When zeta′-Au₅Sn is calculated with PBEsol, the E_form is -0.07 eV/atom. In experiments on it, the formation enthalpy is -34.8 kJ/mol (ζ′, hcp).
We ran PET-MAD-S 1.6 (machine-learned potential) on Ga₅AlN₃P₃ in Cm, no. 8 and found that its E_form is -0.48 eV/atom.
We ran HSE06 on TiCoNi₂Ge₂ in P4mm, no. 99 (remark: doubtful) and found that its E_form is -0.39 eV/atom.
When CoIrAgAl₃ in I4/mmm, no. 139 is calculated with LDA (remark: doubtful: it includes the strain energy of another functional's geometry), the E_form is -0.56 eV/atom.